Calculated properties

Within r²SCAN, chalcopyrite-type ZGP (gap: HSE06, wavelength: 589, thickness: 500) is found to have a theoretical Kane energy E$_{P}$ of the lowest direct interband transition of 0.00 eV.